DFT results

GaMn3Hf2 (space group R-3m, No. 166), +1% (0001) biaxial strain by DFT (r2SCAN) => lattice strain perpendicular to the (0001) planes -0.757 %
AlCo2Si2 (space group P-3m1, No. 164), +2% (0001) biaxial strain by DFT (r2SCAN) => lattice strain perpendicular to the (0001) planes -0.906 %